{"formula": "2H-tin disulfide", "case": "(0001) plane strained biaxially by +0.8%", "xc": "GLLB-SC", "theoretical electronic band gap [eV]": 2.17, "measured": "unstrained SnS2 (berndtite, P-3m1): band gap = 2.1 eV"}
{"formula": "tin diselenide", "case": "2D sheet", "xc": "HSE06", "theoretical electronic band gap [eV]": 1.47}
{"formula": "Cu₃TaSe₃S", "sg": "R3m", "case": "(11-20) plane strained biaxially by +1.5%, remaining dimensions unchanged", "xc": "GLLB-SC", "theoretical electronic band gap [eV]": 2.63}
{"formula": "CdHgAsI", "sg": "R3m", "xc": "r2SCAN+rVV10", "theoretical electronic band gap [eV]": 0.00}
{"formula": "copper(II) selenide", "case": "2D sheet, using the FeSe cell parameters", "xc": "PBEsol", "theoretical electronic band gap [eV]": 0.00}
{"formula": "C14 Laves phase NbFe₂", "case": "(0001) plane strained biaxially by -4.5%", "xc": "PBE", "remark": "doubtful", "theoretical electronic band gap [eV]": 0.00}
{"formula": "Cs₄GaNbBr₁₂", "sg": "R-3m", "xc": "PBE", "theoretical electronic band gap [eV]": 0.36}
{"formula": "ZrTiPb₂", "sg": "Pmma", "case": "ε = +3% along [100], all other strain components zero", "xc": "PBE", "theoretical electronic band gap [eV]": 0.00}
{"formula": "Ag2Cu3NiSn2", "sg": "R3m", "case": "at 3 GPa", "xc": "PBE", "theoretical electronic band gap [eV]": 0.00}
{"formula": "PX-phase lead titanate", "case": "uniaxially strained by +2% along [001]", "xc": "HSE06", "theoretical electronic band gap [eV]": 3.58}
{"formula": "germanium selenide", "sg": "P6₃mc", "xc": "LDA", "theoretical electronic band gap [eV]": 0.81, "measured": "GeSe (orthorhombic, Pnma): band gap = 1.16 eV"}
{"formula": "BaSrHfZrO6", "sg": "R-3m", "xc": "HSE06@PBE", "theoretical electronic band gap [eV]": 5.28}
{"formula": "Mg4SSeTe2", "sg": "Pm", "case": "Pm order with 46% unlike pairs", "xc": "HSE06@PBE", "theoretical electronic band gap [eV]": 2.42}
{"formula": "AgBGe", "sg": "P6₃/mmc", "xc": "PBEsol", "theoretical electronic band gap [eV]": 0.00}
{"formula": "Ba₆ZrSnO₂", "sg": "P4/mmm", "xc": "PBEsol", "theoretical electronic band gap [eV]": 0.00}
{"formula": "CoNiSi₂", "sg": "Pmm2", "xc": "WC", "theoretical electronic band gap [eV]": 0.00}
{"formula": "Tl₂SnTe₃", "sg": "C2/m", "xc": "GLLB-SC", "theoretical electronic band gap [eV]": 0.43}
{"formula": "zirconium tetrachloride", "sg": "P2/c", "case": "uniaxially strained by -2.4% along [100]", "xc": "HSE06@PBE", "theoretical electronic band gap [eV]": 5.22}
{"formula": "Ba₃ZrTi₂O₉", "sg": "Pmm2", "case": "pressurized to 3 GPa", "xc": "PBEsol", "theoretical electronic band gap [eV]": 2.18}
{"formula": "SnOS", "sg": "P2₁3", "xc": "PBEsol", "theoretical electronic band gap [eV]": 0.20}
{"formula": "Au₂In", "sg": "Amm2", "case": "(001) plane strained biaxially by -3%", "xc": "PBE", "theoretical electronic band gap [eV]": 0.00}
{"formula": "Sn₄S₇Se", "sg": "Cm", "case": "uniaxially strained by +2% along [001]", "xc": "LDA", "theoretical electronic band gap [eV]": 0.60}
{"formula": "MoReS₂Te₂", "case": "2D sheet, uniaxial strain εxx = -2.4%, x ∥ shortest lattice vector", "xc": "PBEsol", "theoretical electronic band gap [eV]": 0.00}
{"formula": "In2Ga2Se3Te", "sg": "P3m1", "xc": "PBE+D3(BJ)", "theoretical electronic band gap [eV]": 0.23}